Mo (Im-3m), ordered alloy formed by replacing 1 out of every 16 Mo atoms with Cr, Mo15Cr cell in Pm-3m, no net charge / DFT (PBEsol) / mean lattice constant a (of the host's cell): 3.115 Å